Computed values

According to r²SCAN+rVV10, SnCs$_4$Cl$_6$ [R$\bar{3}$c, No. 167] has a ΔE$_f$ of -2.05 eV/atom.

At the r2SCAN level, RhBaF$_5$ [P2$_1$2$_1$2$_1$, No. 19] shows a ΔE$_f$ of -2.91 eV/atom.

At the r2SCAN level, GaPdLaN [P4/nmm, No. 129] shows a ΔE$_f$ of -1.07 eV/atom.

According to r2SCAN, PdYSi$_3$ [P2/m, No. 10] has a ΔE$_f$ of -0.67 eV/atom.

At the r²SCAN+rVV10 level, Tl3USn2Se6 [C2/m] shows a ΔE$_f$ of -0.76 eV/atom.

At the r²SCAN+rVV10 level, Tl8Br3Cl4 [C2/m] shows a ΔE$_f$ of -0.91 eV/atom.

At the r2SCAN level, Na$_2$SnC$_4$O$_8$ [C2/c, No. 15] shows a ΔE$_f$ of -1.46 eV/atom.

At the r2SCAN level, Mn$_3$Ta$_2$Ge [P6$_3$/mmc, No. 194] shows a ΔE$_f$ of -0.22 eV/atom.